Calculated properties

* Pt2AgS3 in #164: PET-OMat-S+D3(BJ) (machine-learned potential) incompressibility 80 GPa
* Mn2NiAl3 in P4/mmm: r²SCAN net magnetic moment μ 0.90 μ_B/atom